First-principles data

B3LYP-D4/C-PCM run on first transition state in the aqueous cleavage of the Si-O bond of Si(OH)3-OGe(OH)3 (a cluster model of SiGe's oxide) by OH⁻ with N(CH3)4⁺, 3 further explicit waters, etchant at 1 mol/L, its parts already together, associative path; at this point: Si-O forms and H transfer finished: Si-O bond distance (bond to the leaving group) = 1.673 angstrom, imag. freq. (abs. value) = 715 cm^-1, forming Si–O bond distance = 1.905 angstrom, entering group–reaction centre–leaving group angle = 90 degrees